{"compound": "Sc₂S₃", "space_group": "R3̄", "system": "at 0.5 GPa", "method": "GGA-PBEsol", "lowest optical phonon at the zone centre (negative if imaginary) [cm⁻¹]": 123.9, "mean electronic relative permittivity": 8.302, "long-wavelength refractive index (mean over directions)": 2.881, "birefringence (extraordinary less ordinary index)": -0.129}
{"compound": "WAuNi₂", "space_group": "I4̄m2", "method": "EAM (force field)", "volume [Å³/atom]": 13.8}
{"compound": "Cs₃KGaI₅", "space_group": "P1", "method": "r²SCAN", "remark": "doubtful", "mean electron effective mass [m_e]": 0.81}
{"compound": "BaZrN₂", "space_group": "I4̄2d", "method": "r²SCAN+rVV10", "hole mass (harmonic mean over directions) [m_e]": 0.886}
{"compound": "SiTe", "space_group": "P6₃/mmc", "method": "rev-vdW-DF2", "density of states within about 0.2 eV of the Fermi level [states/eV per atom]": 0.280, "mean Fermi velocity [10⁵ m/s]": 7.240, "energy relative to the Cmc21 structure [meV/atom]": 249.2}
{"compound": "ZnHg3S4", "space_group": "I-42m", "method": "r²SCAN0+SOC", "theoretical band gap [eV]": 1.85}
{"compound": "TiTaWMo", "space_group": "Pmmm", "method": "PET-MAD-S 1.6 (machine-learned potential)", "shear modulus (Hill average) [GPa]": 47.35, "Young's modulus (Hill average) [GPa]": 130.6, "Poisson's ratio (Hill average)": 0.380, "longitudinal speed of sound in a polycrystal [km/s]": 4.360, "transverse speed of sound in a polycrystal [km/s]": 1.921, "elastic Debye temperature [K]": 253.8}
{"compound": "CuAgBr2Cl2", "space_group": "C2", "method": "HSE06+D3(BJ)", "remark": "not the ground state; doubtful: the cell isn't fully relaxed", "density of states within about 0.4 eV of the Fermi level [states/eV per atom]": 0.187, "spin polarisation near the Fermi level [%]": -29.53, "largest spin moment on one atom [μB]": 0.648, "energy of mixing from AgBrCl and CuBrCl in the P2/m structure [meV/atom]": -15.91}
{"compound": "La₆BiPSe₄", "space_group": "C2/m", "method": "PET-OMat-S (machine-learned potential)", "remark": "without LO-TO splitting", "highest zone-center phonon frequency [cm-1]": 231}
{"compound": "ZnPb₄S₂Te₃", "space_group": "R3m", "method": "HSE", "theoretical band gap [eV]": 0.80}
{"compound": "ordered MgHf₀.₅Zr₀.₅Pt₂", "space_group": "P4/mmm", "method": "PET-MAD-S 1.6 (machine-learned potential)", "elastic constant C44 [GPa]": 36.41, "Poisson's ratio (Hill average)": 0.438, "longitudinal speed of sound in a polycrystal [km/s]": 3.558, "transverse speed of sound in a polycrystal [km/s]": 1.182, "elastic Debye temperature [K]": 155.1}
{"compound": "K2GeCl6", "space_group": "I4/m", "system": "+1.5% shear strain between [100] and [001]", "method": "r²SCAN", "lowest optical phonon at the zone centre (negative if imaginary) [cm⁻¹]": 22.01, "mean electronic relative permittivity": 2.829, "long-wavelength refractive index (mean over directions)": 1.682}
{"compound": "Ag₂TiSe₃", "space_group": "Imm2", "system": "in the Ag₂SnSe₃ lattice", "method": "r²SCAN", "lowest optical phonon at the zone centre (negative if imaginary) [cm⁻¹]": 37.61}
{"compound": "Hf₂Ti₂Ru", "space_group": "R3̄m", "system": "in the Ti₂Nb₂Ru lattice", "method": "SCAN+rVV10", "theoretical band gap [eV]": 0.00}
{"compound": "GaP", "space_group": "I4mm", "method": "GGA-PBEsol", "lowest optical phonon at the zone centre (negative if imaginary) [cm⁻¹]": 219.1}
{"compound": "ordered Mg₀.₄Zn₀.₆S₀.₈Se₀.₂", "space_group": "Imm2", "method": "PET-OMat-S (machine-learned potential)", "remark": "without LO-TO splitting", "highest zone-center phonon frequency [cm-1]": 396}